Computed values

phosphosilicate glass (PSG) with P:Si = 1:8 (Si32P4O74 model), reaction Si-O + HF → Si-F + H-O of one molecule with one Si-O bond, at one 1.6 Å bond picked as typical, with the attacked Si bonded to 4 O, and the leaving O to 2 Si at an angle of 156° to the bond, with the molecule beside it, before it reacts
functional: r²SCAN+rVV10
remark: the glass is a bond-switching model
leaving-group distance d(Si–O_lg) at the attacked Si: 1.60 Å
Si–F distance (attacked atom to the molecule's F): 3.32 Å
F–H distance (F from the molecule, H the transferred atom): 0.95 Å
leaving O–transferred H separation: 3.58 Å

SiCl2I2 adsorbed on Si-terminated hexagonal MoSi2(10-11)
functional: rev-vdW-DF2
Cl–Si bond distance in the adsorbate: 2.05 Å
longest Si-I bond length in the adsorbate: 2.46 Å